Computed values

According to r2SCAN+U, triclinic CrF5SZn (P1, #1) has a CBM effective mass of 14.00 m₀. At the r2SCAN+rVV10 level, Sr(H2SO4)(HSO4)2 (P-1) shows a CBM effective mass of 0.56 m₀. According to r²SCAN, hexagonal BeLa3LuS7 (P6_3, #173) has a CBM effective mass of 1.00 m₀. According to r2SCAN+U, orthorhombic Ba6F26Ni7 (Immm, #71) has a CBM effective mass of 9.90 m₀. According to r2SCAN+rVV10, rhombohedral B12Br12Cs2 (R-3, #148) has a CBM effective mass of 0.62 m₀. At the r²SCAN level, trigonal NdO2PrS (P3m1, #156) shows a CBM effective mass of 0.67 m₀. According to r2SCAN+U, orthorhombic MgMoO4Sc (Imma, #74) has a CBM effective mass of 2.50 m₀. According to r2SCAN+rVV10, rhombohedral C8H24As6BiN2RbS12 (R-3, #148) has a CBM effective mass of 0.69 m₀.